Computed values

[r2SCAN+D3(BJ)] C (Fd-3m), B substituting for C, 1 in 32 (remark: doubtful: it includes the strain energy of another functional's geometry): substitutional energy = 1.13 eV
[PBE+D3] c-boron nitride, substitutional oxygen impurity at the nitrogen site (O_{N}), 1 out of 27 (remark: doubtful: it includes the strain energy of another functional's geometry): substitutional energy = 2.16 eV
[PBEsol] In2GaAl2Sb5 (Cm), Sn substituting for In, 1 in 6: substitutional energy = 0.71 eV
[PBE] hexagonal C₂SiW (P6₃mc), substitutional indium impurity at the silicon site (In_{Si}), 1 out of 8: substitutional energy = 2.35 eV
[PET-OMAD-S (machine-learned potential)] 2H-WTe2 (P63/mmc), Se substituting for Te, 1 in 16 (remark: doubtful: it includes the strain energy of another functional's geometry): substitutional energy = -0.69 eV
[PBE+D3(BJ)] zinc-blende gallium antimonide (F4̄3m), substitutional tin impurity at the gallium site (Sn_{Ga}), 1 out of 16 (remark: doubtful: it includes the strain energy of another functional's geometry): substitutional energy = 0.53 eV
[PBE] KLaTa2O6 (Cmmm), P substituting for O (site 1 of 3), 1 in 18 (remark: doubtful: it includes the strain energy of another functional's geometry): substitutional energy = 5.39 eV
[SevenNet-l3i5 (machine-learned potential)] tetragonal ordered Sn₀.₂₅Si₀.₇₅ (P4̄m2), substitutional arsenic impurity at the tin site (As_{Sn}), 1 out of 8: substitutional energy = 0.06 eV
[PBEsol] trigonal Al₂Ge₂La (P3̄m1), substitutional indium impurity at the germanium site (In_{Ge}), 1 out of 12 (remark: doubtful: it includes the strain energy of another functional's geometry): substitutional energy = 1.05 eV
[PBEsol] half-Heusler LiInSn (F-43m), Ge substituting for In, 1 in 8 (remark: doubtful: it includes the strain energy of another functional's geometry): substitutional energy = 0.70 eV
[WC] trigonal N₄TaTi₂W (P3m1), substitutional boron impurity at the nitrogen site (B_{N}) (next to 3 Ti and 3 W), 1 out of 16 (remark: doubtful: it includes the strain energy of another functional's geometry): substitutional energy = 2.26 eV
[PBEsol] monoclinic C₅GeSi₄Sn₂ (Cm), substitutional boron impurity at the silicon site (B_{Si}) (site 1 of 4), 1 out of 12 (remark: doubtful): substitutional energy = 0.37 eV